Simulation summary

With r2SCAN+rVV10, we obtain for Ag7Ba8NaTe8F8 (I-4m2, tetragonal) a calculated band gap of 2.16 eV.
Calculations on ScGaB2O6 (R-3, rhombohedral) with r2SCAN meta-GGA yield a density ρ of 4.15 g/cm^3, a signed distance to the hull of all other phases (positive above) of -1 meV atom⁻¹ and a cohesion energy of 6.41 eV atom⁻¹.